[r²SCAN+U] monoclinic Ca2FeVO6 (No. 14): bulk modulus = 183 GPa
[r2SCAN] δ-lanthanum metaborate: bulk modulus = 183 GPa
[r2SCAN] tetragonal Sr4PdPt (No. 141): bulk modulus = 33 GPa
[r2SCAN] tetragonal Er2Ge2O7 (erbium pyrogermanate) (No. 92): bulk modulus = 156 GPa
[r2SCAN] monoclinic ScPO4·2H2O (No. 14): bulk modulus = 59 GPa
[r2SCAN] tetragonal CaCu4Si3 (No. 123): bulk modulus = 111 GPa
[r2SCAN] orthorhombic Sc3Mg2Hf2 (No. 65): bulk modulus = 61 GPa
[r2SCAN] tetragonal Y2IrPt3Ge4 (No. 115): bulk modulus = 156 GPa
[r2SCAN] tetragonal Sr5InGe2 (No. 140): bulk modulus = 30 GPa
[r2SCAN] Ca6IrAu (P-31c): bulk modulus = 24 GPa
[r2SCAN] Li4Ba2SrAs4 (Immm): bulk modulus = 42 GPa
[r2SCAN] La3RuGa3Ge2 (P-62m): bulk modulus = 74 GPa
[r2SCAN] rhombohedral HfRh4Zn3 (No. 166): bulk modulus = 196 GPa
[r2SCAN] rhombohedral CoNi3Cu (No. 160): bulk modulus = 210 GPa
[r2SCAN] tetragonal CaNb4O6 (No. 123): bulk modulus = 202 GPa
[r2SCAN] tetragonal Ca5MgIn4 (No. 123): bulk modulus = 35 GPa
[r2SCAN] tetragonal Sr2PdCu4Ge3 (No. 115): bulk modulus = 85 GPa
[r²SCAN+rVV10] cubic ZnRh2Te4 (No. 227): bulk modulus = 79 GPa
[r2SCAN] Ca3Ir4Sn4 (I-43m): bulk modulus = 111 GPa
[r2SCAN] hexagonal Sc3Cu3GeSi2 (No. 189): bulk modulus = 117 GPa
[r2SCAN] Ni8In2P (P4/mmm): bulk modulus = 182 GPa
[r2SCAN] orthorhombic TaCo3Zn2 (No. 65): bulk modulus = 168 GPa
[r2SCAN] tetragonal Nb5RuIr4 (No. 123): bulk modulus = 267 GPa
[r2SCAN] tetragonal Sr2Mg5As3N2 (No. 139): bulk modulus = 68 GPa